formula; symmetry; theory; result
NbW3; Fm-3m, No. 225; DFT-r2SCAN; "elastic constant C11 492 GPa; elastic constant C12 181 GPa; elastic constant C44 110 GPa"
AgAuF5; P-1, No. 2; DFT-r2SCAN; "elastic constant C24 1.3 GPa; elastic constant C25 -1.4 GPa; elastic constant C26 3.0 GPa; elastic constant C34 2.5 GPa; elastic constant C35 -12.6 GPa; elastic constant C36 -0.7 GPa"
ScTi2Sb; Cmcm, No. 63; DFT-r2SCAN; "elastic constant C11 134 GPa; elastic constant C12 60.0 GPa; elastic constant C13 95.7 GPa; elastic constant C22 171 GPa; elastic constant C23 64.9 GPa; elastic constant C33 128 GPa"
UIrGe; Pnma, No. 62; DFT-r2SCAN; "elastic constant C44 55.6 GPa; elastic constant C55 56.9 GPa; elastic constant C66 51.9 GPa"
BaBi2O6; P-31m; DFT-r2SCAN; "elastic constant C11 161 GPa; elastic constant C12 87.0 GPa; elastic constant C13 44.4 GPa; elastic constant C33 81.6 GPa; elastic constant C44 29.9 GPa; elastic constant C15 12.4 GPa"
Y5Ir2O12; C2/m; DFT-r2SCAN; elastic constant C46 5.0 GPa
Ba2Au6GeSi; C2/m; DFT-r2SCAN; "elastic constant C11 105 GPa; elastic constant C12 54.9 GPa; elastic constant C13 57.0 GPa; elastic constant C22 101 GPa; elastic constant C23 55.9 GPa; elastic constant C33 87.5 GPa"
ScHfCu2Ge2; P3m1, No. 156; DFT-r2SCAN; "elastic constant C11 241 GPa; elastic constant C12 85.6 GPa; elastic constant C13 78.8 GPa; elastic constant C33 176 GPa; elastic constant C44 87.7 GPa; elastic constant C14 1.2 GPa"
BaLaMnN4; P21/m, No. 11; DFT-r2SCAN; elastic constant C46 -3.8 GPa
CrMnB3; Cmcm, No. 63; DFT-r2SCAN; "elastic constant C11 407 GPa; elastic constant C12 73.0 GPa; elastic constant C13 117 GPa; elastic constant C22 582 GPa; elastic constant C23 93.3 GPa; elastic constant C33 566 GPa"
half-Heusler titanium cobalt antimonide; -; DFT-r2SCAN; "elastic constant C11 289 GPa; elastic constant C12 87.0 GPa; elastic constant C44 75.5 GPa"
Hf4FeCu3; Pmmm, No. 47; DFT-r2SCAN; "elastic constant C11 195 GPa; elastic constant C12 110 GPa; elastic constant C13 107 GPa; elastic constant C22 202 GPa; elastic constant C23 98.1 GPa; elastic constant C33 209 GPa"
Si2C2H3Cl5; P-1, No. 2; r2SCAN+rVV10; "elastic constant C11 20.2 GPa; elastic constant C12 4.4 GPa; elastic constant C13 3.7 GPa; elastic constant C22 18.8 GPa; elastic constant C23 9.6 GPa; elastic constant C33 22.1 GPa"
TiVMoRh; F-43m, No. 216; DFT-r2SCAN; "elastic constant C11 424 GPa; elastic constant C12 124 GPa; elastic constant C44 75.5 GPa"
Na4P4O12·4H2O; P-1; DFT-r2SCAN; "elastic constant C44 15.7 GPa; elastic constant C55 14.9 GPa; elastic constant C66 15.1 GPa; elastic constant C14 2.7 GPa; elastic constant C15 -5.2 GPa; elastic constant C16 -2.3 GPa"
Y4AsTe3; I4/mmm, No. 139; r2SCAN+rVV10; "elastic constant C11 180 GPa; elastic constant C12 18.0 GPa; elastic constant C13 20.6 GPa; elastic constant C33 151 GPa; elastic constant C44 19.8 GPa; elastic constant C66 20.4 GPa"
PdPt7Bi2As2; I4/mmm, No. 139; DFT-r2SCAN; "elastic constant C11 194 GPa; elastic constant C12 134 GPa; elastic constant C13 101 GPa; elastic constant C33 215 GPa; elastic constant C44 32.1 GPa; elastic constant C66 80.3 GPa"
DyCu4Ag; F-43m; DFT-r2SCAN; "elastic constant C11 183 GPa; elastic constant C12 91.7 GPa; elastic constant C44 41.4 GPa"
LaNi3ZnAl; P2/m, No. 10; DFT-r2SCAN; elastic constant C46 -8.6 GPa
NiVO3; P-1, No. 2; r2SCAN+U; "elastic constant C24 -4.7 GPa; elastic constant C25 5.6 GPa; elastic constant C26 -1.6 GPa; elastic constant C34 -10.2 GPa; elastic constant C35 -2.6 GPa; elastic constant C36 -3.2 GPa"
Na2Co(SeO4)2·2H2O; P-1, No. 2; r2SCAN+U; "elastic constant C24 4.9 GPa; elastic constant C25 1.6 GPa; elastic constant C26 6.6 GPa; elastic constant C34 9.3 GPa; elastic constant C35 -2.1 GPa; elastic constant C36 -1.0 GPa"
C5H3CuIN3S; P21/c, No. 14; r2SCAN+rVV10; "elastic constant C44 6.7 GPa; elastic constant C55 12.3 GPa; elastic constant C66 5.8 GPa; elastic constant C15 -10.4 GPa; elastic constant C25 -10.3 GPa; elastic constant C35 -6.0 GPa"
BaSr3Pt2; C2/m; r2SCAN+rVV10; "elastic constant C11 27.9 GPa; elastic constant C12 16.3 GPa; elastic constant C13 14.4 GPa; elastic constant C22 40.0 GPa; elastic constant C23 13.4 GPa; elastic constant C33 31.8 GPa"
Mn5Si; C2/m, No. 12; DFT-r2SCAN; "elastic constant C44 140 GPa; elastic constant C55 67.8 GPa; elastic constant C66 112 GPa; elastic constant C15 32.6 GPa; elastic constant C25 7.3 GPa; elastic constant C35 -13.8 GPa"